DFT results

| Crystal | Symmetry | System | Theory | Remark | Surface energy γ [J/m²] |
|---|---|---|---|---|---|
| Sr2HfS4(1 0 0) slab | Pbam, No. 55 | 18.2 Å thick | r2SCAN+SOC | doubtful: it includes the strain energy of another functional's geometry | 0.91 |
| Pt7Ag4(1 0 0) slab | C2/m, No. 12 | 8.9 Å thick | PET-MAD-S 1.6 (machine-learned potential) | - | 1.45 |
| La3In2Ge(10-10) slab | P-3m1, No. 164 | 18.6 Å thick | AM05 | doubtful: it includes the strain energy of another functional's geometry | 0.97 |
| V3PO7 | R3m | (11-20) surface, 8.0 Å film | DFT-PBEsol | - | 1.36 |
| rock salt AgF(0 0 1) slab | - | 4.9 Å thick | DFT (LDA) | doubtful: it includes the strain energy of another functional's geometry | 0.47 |
| LaNb2O6(1 1 0) slab | C2/m, No. 12 | 7.3 Å thick | SevenNet-l3i5 (machine-learned potential) | - | 0.58 |
| Pt6Ga8Ge(10-11) slab | R-3, No. 148 | 11.8 Å thick | DFT (r2SCAN) | - | 1.33 |
| Ca3Pd2In3Ge(10-10) slab | P-62m, No. 189 | 19.7 Å thick | vdW-DF-cx | doubtful: it includes the strain energy of another functional's geometry | 1.08 |
| Hf4AuSnN2(11-20) slab | P-6m2, No. 187 | 4.8 Å thick | optPBE-vdW | doubtful: it includes the strain energy of another functional's geometry | 1.70 |
| FePdNi(1 0 0) slab | I4mm, No. 107 | 3.9 Å thick | EAM (force field) | - | 1.88 |
| Ca2LaIr | Pnma | (010) surface, 9.6 Å film | hybrid DFT (HSE06) | doubtful: it includes the strain energy of another functional's geometry | 0.53 |
| ordered Rb0.2Na0.8I(1 0 0) slab | C2/m, No. 12 | 13.4 Å thick | DFT-PBEsol | - | 0.20 |
| URhIn(10-10) slab | P-62m, No. 189 | 18.5 Å thick | DFT-PBEsol | - | 1.55 |
| Ni2SnSb(11-20) slab | P-6m2, No. 187 | 5.9 Å thick | MACE-MPA-0 (machine-learned potential) | - | 1.06 |
| YRhGe(1 1 0) slab | Pnma, No. 62 | 9.1 Å thick | HISS | doubtful: it includes the strain energy of another functional's geometry | 1.86 |
| TiPdP | Pnma | (001) surface, 10.9 Å film | hybrid DFT (HSE06) | doubtful: it includes the strain energy of another functional's geometry | 1.78 |
| LaAu4(0 0 1) slab | I4/mmm, No. 139 | 7.2 Å thick | PET-OMat-S (machine-learned potential) | - | 0.70 |
| Pd6SnTe2(1 0 0) slab | I4mm, No. 107 | 4.0 Å thick | DFT (r2SCAN) | - | 0.96 |
| YAg8(1 1 0) slab | I4/mmm, No. 139 | 6.2 Å thick | r2SCAN+D3(BJ) | doubtful: it includes the strain energy of another functional's geometry | 1.23 |
| AgCuAl(0 0 1) slab | P2_1/m, No. 11 | 8.2 Å thick | WC | doubtful: it includes the strain energy of another functional's geometry | 1.63 |
| La3ZnIn2(1 0 1) slab | P4/mmm, No. 123 | 10.8 Å thick | hybrid DFT (HSE06) | doubtful: it includes the strain energy of another functional's geometry | 1.06 |
| HfZr2Co3(10-10) slab | P-3m1, No. 164 | 11.5 Å thick | hybrid DFT (HSE06) | doubtful: it includes the strain energy of another functional's geometry | 2.50 |
| Ti3Ru2(1 0 1) slab | P4/mmm, No. 123 | 11.9 Å thick | DFT (r2SCAN) | - | 2.83 |
| MgHf5Ir6(0 0 1) slab | Immm, No. 71 | 6.5 Å thick | HSEsol | doubtful: it includes the strain energy of another functional's geometry | 2.46 |